Simulation summary

orthorhombic MgW<sub>2</sub>N<sub>4</sub> (210) in Pnnm
functional: r2SCAN
surface energy: 1.05 J/m2

Zn17Zr18N36 in P3m1
functional: r2SCAN
density: 6.12 g/cm³
energy above competing phases: 56 meV/atom
cohesive energy: 5.30 eV/atom
states at Fermi level: 0.25 per eV per atom